| compound | symmetry | case | method | result | expt. |
|---|---|---|---|---|---|
| CaH2 | P42/mnm | - | GGA-PBEsol | crystal density 1.531 g/cc; mean nearest-neighbour (NN) spacing 2.218 Å; a 5.000 Å; lattice parameter c 3.652 Å; shortest interatomic distance involving Ca 2.218 Å | CaH2 (orthorhombic, Pnma): density = 1.9 g/cm³ (calculated from unit cell) |
| Au2In6Sn | #164 | P3m1 order with 33% unlike pairs | r2SCAN meta-GGA | crystal density 8.597 g/cc; mean nearest-neighbour (NN) spacing 2.861 Å; a 4.706 Å; lattice parameter c 24.20 Å | - |
| BaO6Ru2Sr | #123 | - | GGA-PBEsol | crystal density 7.069 g/cc; mean nearest-neighbour (NN) spacing 2.128 Å; a 3.947 Å; lattice parameter c 7.886 Å; mean Ru-site bond distance (CN = 6) 1.973 Å | - |
| BiP2RbSe6 | #4 | - | GGA-PBE | crystal density 4.515 g/cc; mean nearest-neighbour (NN) spacing 2.404 Å; a 7.132 Å; cell parameter along the b axis 7.835 Å; lattice parameter c 10.95 Å; β angle of the conventional unit cell 93.86 degrees | - |
| ordered Al0.5In0.5N | #156 | - | GGA-PBEsol | crystal density 5.463 g/cc; mean nearest-neighbour (NN) spacing 1.953 Å; a 3.307 Å; lattice parameter c 5.449 Å; mean In-site bond distance (CN = 4) 2.116 Å | - |
| Ag5AuSn2 | #38 | - | GGA-PBEsol | crystal density 11.10 g/cc; mean nearest-neighbour (NN) spacing 2.903 Å; a 4.737 Å; cell parameter along the b axis 5.936 Å; lattice parameter c 10.36 Å; mean Ag-site bond distance (CN = 12) 2.950 Å | - |
| ordered WS1.5Te0.5 | #156 | - | PBE+D3(BJ) | crystal density 8.659 g/cc; mean nearest-neighbour (NN) spacing 2.466 Å; a 3.234 Å; lattice parameter c 12.52 Å; mean W-site bond distance (CN = 6) 2.491 Å | - |
| Al4O8SnZn | #12 | - | GGA-PBEsol | crystal density 4.705 g/cc; mean nearest-neighbour (NN) spacing 1.894 Å; a 10.09 Å; cell parameter along the b axis 6.019 Å; lattice parameter c 5.810 Å; β angle of the conventional unit cell 122.8 degrees | - |